First-principles data

According to r2SCAN meta-GGA, neutral v_Hf (site 1 of 3) in HfZrN2 (Pm) (vs. pure elements, 24 atoms/cell) has an E_form of 2.4 eV. At the DFT (PBEsol) level, neutral v_N (site 3 of 3) in Hf2Zr3N5 (C2/m) (vs. pure elements, 30 atoms/cell) shows an E_form of 3.5 eV. At the DFT-LDA level, neutral Cu_i in HfZr3O8 (P-42m) (vs. pure elements, 24 atoms/cell) (remark: doubtful: it includes the strain energy of another functional's geometry) shows an E_form of 5.1 eV. At the LAK level, neutral Cu_i in SnGe4SiN8 (Pm) (vs. pure elements, 28 atoms/cell) (remark: doubtful: it includes the strain energy of another functional's geometry) shows an E_form of 3.0 eV. According to PET-OMat-S (machine-learned potential), neutral Cu_i in CuAu-ordered Ga2PAs (P-4m2) (vs. pure elements, 32 atoms/cell) has an E_form of 1.5 eV. According to DFT (PBEsol), neutral v_La in La3AgGeS7 (P63) (vs. pure elements, 24 atoms/cell) (remark: doubtful: it includes the strain energy of another functional's geometry) has an E_form of 8.4 eV. According to MACE-MPA-0 (machine-learned potential), neutral Mg_Cd in MgCdSn2O6 (R3) (vs. pure elements, 40 atoms/cell) has an E_form of -3.0 eV. At the SevenNet-l3i5 (machine-learned potential) level, a neutral Hg vacancy in Ba2CuHgS4 (P4/mmm) (32-atom cell, from the pure elements) shows an E_form of 1.0 eV. At the DFT (PBEsol) level, neutral Si_Pt in PtNi3Si4 (R3) (vs. pure elements, 32 atoms/cell) shows an E_form of 2.7 eV. According to MACE-MPA-0 (machine-learned potential), neutral v_F in sellaite (magnesium difluoride) ((001) biaxial strain ε = -2.4%, 24-atom cell, Mg-rich limit) has an E_form of 0.2 eV. According to AM05, a neutral La vacancy in LaSbTe (P4/nmm) (24-atom cell, from the pure elements) (remark: doubtful: it includes the strain energy of another functional's geometry) has an E_form of 6.0 eV. According to vdW-DF2, neutral H_i in wurtzite copper(I) hydride (Cu-rich limit, 48-atom supercell) (remark: doubtful: it includes the strain energy of another functional's geometry) has an E_form of 2.4 eV. According to SevenNet-0 (machine-learned potential), neutral Te_Zn in Hg2ZnTeS2 (Cm) (vs. pure elements, 30 atoms/cell) has an E_form of 1.7 eV. At the DFT (PBEsol) level, a neutral P vacancy (site 1 of 2) in Nb2AsP (Cc) (32-atom cell, from the pure elements) shows an E_form of 4.8 eV. According to DFT (PBEsol), neutral v_Sb (site 1 of 4) in a sheet of Bi2Sb4Te9 (vs. pure elements, 30 atoms/cell) (remark: doubtful) has an E_form of 2.2 eV. At the PET-OMat-S (machine-learned potential) level, a neutral Sc-on-In antisite in Sc2InN3 (Immm) (30-atom cell, from the pure elements) shows an E_form of -4.7 eV.